Computed values

formula	space group	case	functional	remark	surface energy [J/m²]
Li3Pd	Fm-3m, no. 225	(111) slab	r2SCAN	-	0.70
AlGe3Sr2	P3m1, no. 156	(01-12) slab	r2SCAN	-	0.57
BiKP2S6	P21, no. 4	(101) slab	r2SCAN+rVV10	-	0.26
N2Nb3	R-3c, no. 167	(01-15) slab	r2SCAN	-	2.64
B2Ni8YZr	P6/mmm, no. 191	(11-22) slab, nonmagnetic calculation	r2SCAN	-	2.24
CuGaMg2S4	I-42m, no. 121	(102) slab	r2SCAN+rVV10	-	0.76
CdMg2S4Zn	Pmn21, no. 31	(110) slab	r2SCAN+rVV10	-	0.66
CoTaV	Amm2, no. 38	(102) slab	r2SCAN	-	2.99
Cu2BeSnS4	I-4	(110) surface	r2SCAN	may be polar	0.61
Be2FeNi3	P4/mmm, no. 123	(001) slab	r2SCAN	-	2.75
tetragonal double perovskite GaO6SbSr2	-	(100) slab	r2SCAN	-	1.39
V11Ge8	Pnma	(001) surface	r2SCAN	-	2.02
O5Ti2V	C2/c, no. 15	(31-4) slab	r2SCAN+U+rVV10	-	1.58
Ca4Al6O13	I-43m	(110) surface	r2SCAN+rVV10	may be polar	1.74
AuBe2Zr2	P4/mbm, no. 127	(221) slab	r2SCAN	-	2.23
AuHfNi	I4mm, no. 107	(001) slab, nonmagnetic calculation	r2SCAN	-	2.07
CsCl-type osmium monosilicide	-	(100) slab	LDA	-	2.35
BiCdNa	Pnma, no. 62	(201) slab	r2SCAN+rVV10	-	0.44
AcNaS2	R-3m, no. 166	(10-17) slab	r2SCAN	-	0.45
HfZr	P-6m2, no. 187	(11-21) slab	LDA	-	2.08
BiLa4Pb2	I-42d, no. 122	(001) slab	r2SCAN+rVV10	-	0.98
anti-Th3P4-type La4Sb3	-	(211) slab	r2SCAN	-	0.86
AuCu8	I4/mmm, no. 139	(101) slab	r2SCAN	-	1.66
Co2Hf3Zn3	Cmcm, no. 63	(001) slab	r2SCAN	-	1.66